Calculated properties

[r²SCAN+rVV10, at 0 K, by one route] LiGe2O3(OH)3 (space group #8): spontaneous polarization P_s = 40.5 μC/cm2